Calculated properties

With r2SCAN+rVV10, we obtain for BiOBrCl2 in C2/m a magnetic moment per atom of 0.00 μB per atom.